## Ti5CoIn2N2 in I4/mmm, Zr_Ti defect (site 2 of 2), x_Zr = 20%
WC results
remark: not the ground state
density of states within about 0.4 eV of the Fermi level: 0.915 states/eV per atom
spin polarisation near the Fermi level: -10.29 %
net spin moment of the cell: 1.361 μB
largest spin moment on one atom: 0.790 μB

## SnGe9Si2 in P3m1, neutral Sn-on-Ge antisite (site 5 of 9), 36-atom cell, from the pure elements
PET-MAD-S 1.6 (machine-learned potential) results
formation energy: 0.28 eV

## Si5C4Ge in Cm
WC results
density of states within about 0.4 eV of the Fermi level: 0.099 states/eV per atom

## CdSbS2Br in C2/m, (010) surface, 7.8 Å film
DFT (PBEsol) results
mean distance to the nearest neighbour: 2.543 Å
distance between the film's outermost nuclei: 6.426 Å
shortest distance between two atoms: 2.456 Å

## ordered ZrBr2.5Cl1.5 in P1
rVV10 results
remark: doubtful: it includes the strain energy of another functional's geometry
energy of mixing from ZrCl4 and ZrBr4 in the P2/c structure: 2.484 meV/atom

## TiNbO4 in Cmmm, (100) facet, thickness t = 10.0 Å
WC results
work function: 5.06 eV

## orthorhombic CrVO4 in Cmcm, (110) facet, thickness t = 9.2 Å
DFT (PBEsol) results
largest spin moment on one atom: 1.880 μB

## HfTiN2BrCl in Pm
PBE+D3(BJ) results
computed band gap: 1.12 eV

## Pb2ZrTiO6 in Amm2, V_O⁰ defect (next to 1 Ti and 1 Zr), 30 atoms per supercell, pure elements as reference
DFT (PBEsol) results
remark: doubtful: it includes the strain energy of another functional's geometry
formation energy: 5.04 eV

## B2AlAsSb2 in P3m1, (11-20) facet, thickness t = 5.7 Å
DFT (PBEsol) results
surface energy: 1.03 J/m²

## D023-ZrGa3 in I4/mmm, (100) surface, 8.0 Å film
DFT (PBE) results
work function: 4.08 eV

## Rh, (311) facet, thickness t = 17.1 Å
DFT (PBE) results
work function: 4.83 eV
experimental value: Rh (Fm-3m): work function = 4.98 eV (thermionic)